Calculated properties

| formula | case | functional | remark | maximum zone-center optical frequency ω<sub>max</sub> for the 40-atom cell excluding LO-TO splitting [cm-1] |
|---|---|---|---|---|
| SrTiO<sub>3</sub> (perovskite, 8 f.u. cell, 4 Ca in place of Sr) | (111) thin film with -2% in-plane biaxial strain, single quasirandom configuration, P1 space group | DFT-PBEsol | not checked against measurements | 834 |